Si(001)-(2×1):H surface, apart from the reacting sites, reaction SiH3* → SiH* + H2(g) (elimination from an adsorbed fragment; the group's H leaves with one of its own H atoms) at the two atoms of one dimer (Ge-SiH3 and Ge-H), 2.36 nm² simulation cell by r2SCAN+rVV10 (remark: not checked against measurements) → activation barrier 2.15 eV
Pd3Si-terminated Fe2P-type Pd2Si(0001) / 7 atomic planes of N-terminated rock-salt TiN(111) / Pd3Si-terminated Fe2P-type Pd2Si(0001) junction, stack listed bottom to top, 3:13:3 surface unit cells, maximum strain 2.6%, twist between close-packed rows of successive crystals 7° then 7°, leads twinned by r2SCAN + Landauer transport (remark: this method missed its lab check on sharp joins of pure metals; an idealized interface) → specific resistance 7.21 fΩ m², mean electron reflection probability 77.8 %, Landauer conductance per area 0.1080 ×10¹⁵ S/m²
CH3NC* + O* → CH2NC* + OH* on Mo(111) by harmonic transition-state theory on RPBE//rev-vdW-DF2 → log10 of the forward rate constant in s⁻¹ (200 °C, per site at unit coverages) -0.7, log10 of the forward rate constant in s⁻¹ (300 °C, per site at unit coverages) 1.5, log10 of the forward rate constant in s⁻¹ (400 °C, per site at unit coverages) 3.1, log10 of the backward rate constant in s⁻¹ (300 °C, per site at unit coverages) 5.3
(101) face of alpha-cristobalite (SiO2) bearing 4.9 NH2 groups per square nanometer, Hf atom (in Cl3Hf; bonded to 3 Cl, and to 3 N of the surface) of the adsorbed product of the step N-H* + HfCl4 → N-HfCl3* + HCl, surface coverage 0.61 nm⁻² by HSE06 ΔSCF on r2SCAN+rVV10 geometries (remark: its lab check passed, but had no case like this; one of several forms of this termination; the surface is metastable, as it has a lower form; its calibration, in a metal, may not carry over; the product may have lower forms; less sure for a transition metal in a compound) → core-level Hf 4f7/2 binding energy (from the vacuum level of the adsorbate-free surface, calibrated to one measured line) 21.07 eV
electron-impact dissociative attachment of TiI3 gas forming TiI2 and I⁻ by ωB97M-V//ωB97X-D3(BJ) (remark: not checked against measurements) → thermochemical threshold energy at 0 K -0.31 eV
nitrogen incorporated in place of oxygen in a low-density amorphous InGaZnO4 network (mass density 5.53 g/cm³) by DD-PBE0 (remark: a learned potential made the glass; not checked against measurements, and a related check on crystals missed) → standard deviation over sites of the transition level (+1/-1) 0.28 eV, standard deviation over sites of the transition level above valence band (+1/-1) 0.32 eV
otherwise clean silicon (001)-(2×1) surface, reaction GeH2* → GeH* + H* (decomposition of an adsorbed fragment; the group's H moves to a surface Si atom that is bonded to its site) bridging neighbouring atoms of two dimers in one row (Si and Si), 2.36 nm² simulation cell by r2SCAN+rVV10 → H-Si distance at the transition state (a bond that the reaction forms) 1.80 Å, Ge-H distance at the transition state (a bond that the reaction breaks) 1.80 Å, lower bound on the transition state's imaginary frequency 521 cm-1
pristine Cu(111), reaction [C4H9O3P]H* + RuCp2 → [C4H9O3P]Ru(C5H5)* + CpH (RuCp2 = bis(cyclopentadienyl)ruthenium) at a full inhibitor layer of butylphosphonic acid (bound by BuPO3H2 → PC4H10O3* + ½ H2; 5.4 per nm²), in-plane cell area 1.48 nm², pressure of the gas 10 Pa by transition-state theory on r2SCAN+rVV10 (remark: not checked against measurements; from a constrained structure, not a true saddle; with estimated vibrations) → log10 of the prefactor of the reaction from the adsorbed state in s⁻¹ (250 °C) 12.7, log10 of the rate constant of the reaction from the adsorbed state in s⁻¹ (250 °C) -46.4
wurtzite ZnO in P63mc, Cu on Zn's site next to a vacancy of Zn, charge -2, spin 1/2, about Cs symmetry, nucleus: O with 3 Zn at 1.95 to 1.96 Å and 1 Cu at 2.08 Å, 2.08 Å from the atom with the most spin, mean of 2 alike by HSE06 → principal ¹⁷O hyperfine value (smallest in size) -16.1 MHz, principal ¹⁷O hyperfine value (middle in size) -16.3 MHz, principal ¹⁷O hyperfine value (largest in size) -37.8 MHz, core-polarization part of the isotropic ¹⁷O hyperfine coupling 5.23 MHz
Ru(0001)-(2×2) with 0.25 ML of O in hcp sites, intact adsorbed MeSH, surface coverage 0.99 nm⁻² by r2SCAN on r2SCAN+rVV10 geometries → work function with the adsorbate 4.41 eV
a-In-Zn-O (cation ratio In:Zn = 1:1), In atom (neighbours O at 2.11, 2.16, 2.19, 2.20, 2.26 and 2.37 Å; nearest metal Zn at 2.92 Å; 5.16 Å from the defect) at an O vacancy (charge +1; the missing O was bonded to 2 In and 2 Zn; nearest metals Zn at 1.9 Å, In at 2.0 Å, In at 2.1 Å, Zn at 2.3 Å and Zn at 3.1 Å) by r²SCAN (remark: a learned potential made the glass; it may ionize in a larger cell; this form is never the stable one in HSE06) → net s spin on the atom (in its PAW sphere) 0.003 electrons, net p spin on the atom (in its PAW sphere) 0.001 electrons, net d spin on the atom (in its PAW sphere) 0.000 electrons
amorphous HfSiO4, reaction Hf-O + H2O → Hf-OH + H-O of one molecule with one Hf-O bond, at one 2.1 Å bond picked for a low transition state, with the attacked Hf bonded to 5 O, and the leaving O to 3 Hf at angles of 97° and 108° to the bond, before the molecule comes by r2SCAN+rVV10 (remark: a learned potential made the glass) → Bader charge of the attacked Hf 2.61 e, Bader charge of the leaving O -1.28 e